First-principles data

| crystal | space group | functional | remark | ΔHf [eV atom⁻¹] | experimental value |
|---|---|---|---|---|---|
| Fe₂Pt₃Co₃ | P4mm, no. 99 | GGA-PBEsol | - | -0.10 | - |
| Sr3ScCrO6 | R-3c | PBE+U | - | -3.19 | - |
| KWN₂F | P4/mmm, no. 123 | PET-MAD-S 1.6 (machine-learned potential) | - | -1.02 | - |
| PtCuAl₅ | Cm, no. 8 | LAK | doubtful: it includes the strain energy of another functional's geometry | -0.32 | - |
| NbReS₂Se₂ | P3m1, no. 156 | DFT-LDA | - | -0.71 | - |
| Al₂PAs | R3m, no. 160 | PW91 | - | -0.59 | - |
| CsYHf₂O₆ | P4/mmm, no. 123 | r²SCAN | doubtful: it includes the strain energy of another functional's geometry | -3.45 | - |
| EuPbTe₂ | R3̄m, no. 166 | GGA-PBE | - | -1.03 | - |
| CsIn₄Se₃ | P4/mmm, no. 123 | DFT-LDA | - | -0.30 | - |
| Mn3Co2PtGe6 | Cmmm | optB88-vdW | doubtful: it includes the strain energy of another functional's geometry | -0.04 | - |
| ZrSnS4 | P3m1 | GGA-PBE | doubtful: it includes the strain energy of another functional's geometry | -0.95 | - |
| Hg₄SnSe₅ | I4/mmm, no. 139 | PET-OMat-S (machine-learned potential) | - | -0.13 | - |
| CoI2 | P4/mmm | PBE+D3(BJ) | not the ground state | 0.17 | CoI2 (P-3m1): formation enthalpy -88.7 kJ/mol, or -0.306 eV/atom (298 K) |
| TaTi3Si2Ge2 | Pmmm | r²SCAN+rVV10 | doubtful: it includes the strain energy of another functional's geometry | -0.42 | - |
| NbMoN₂ | P3̄m1, no. 164 | GGA-PBEsol | - | -0.94 | - |
| SnGeS2Te2 | Pm | DFT-LDA | - | -0.17 | - |